With r2SCAN+rVV10, we obtain for Rb2SnTe3 [P-1] a modulus of rigidity (G) of 5 GPa and a Young's modulus of elasticity of 14 GPa.
With HSE06, we obtain for ordered In0.5Ga0.25Al0.25As [I-4] a calculated smallest direct gap of 1.17 eV, a calculated SOC-corrected band gap of 1.05 eV, a ρ_calc of 5.10 g/cm³ and a signed distance to the hull of all other phases (positive above) of 7 meV per atom.
Calculations on AlVO3 [R-3] with HSE06 yield a net magnetization of 0.00 μB/atom.
With r2SCAN, we obtain for Pd4Al3Ge [Im-3m] a ρ_calc of 8.35 g/cm³, a signed distance to the hull of all other phases (positive above) of 121 meV per atom, a cohesive energy Ec of 4.56 eV per atom and a density of states at the Fermi level of 0.28 per eV per atom.
With r2SCAN, we obtain for calcium gadolinium aluminate [I4mm] a largest atom-resolved magnetic moment of 6.85 Bohr magnetons, a volume magnetization μ0M of 0.00 T and a ferromagnetic stabilization energy relative to the lowest competing magnetic order of -1 meV per magnetic atom.
With r2SCAN+rVV10, we obtain for Al2Cr2Se5 [R-3m] a calculated bandgap of 0.00 eV.
Calculations on vanadium ditelluride [C2/m] with r2SCAN+rVV10 (remark: the magnetic order is undecided) yield a largest atom-resolved magnetic moment of 1.55 Bohr magnetons, a volume magnetization μ0M of 0.20 T, an absolute spin polarisation at the Fermi level of 57 % and a ferromagnetic stabilization energy relative to the lowest competing magnetic order of 2 meV per magnetic atom.
Calculations on the (102) surface of Ta2Ir2AlSb [I-42d] with PBEsol yield a surface energy σ of 2.37 J m-2.